Simulation summary

Formula; Symmetry; Method; Result
tetragonal Ir4Sc5Ge10; P4/mbm; r2SCAN meta-GGA; net spin moment 0.00 μB per atom
Sc3Se4; C2/m; r2SCAN meta-GGA; "mass density 4.66 g/cc; ΔE vs. competing phases -11 meV/atom; E_coh per atom 5.14 eV per atom; D(E_F) 0.34 per eV per atom"